DFT results

TlSe-type TlInTe2 [I4/mcm], (101)-oriented surface, film thickness 5.4 Å by optB88-vdW (remark: doubtful: the cells may differ in a second way, such as a distortion that only some of them made, so their differences needn't come from the stated change) => electron affinity (EA) 3.62 eV
Ge3Si7 [Cm], neutral silicon-site vacancy (site 2 of 7), supercell size: 30 atoms by GGA-PBE => average outward breathing displacement of the defect's nearest neighbours -0.237 Å, maximum host-atom displacement Δr_max 0.381 Å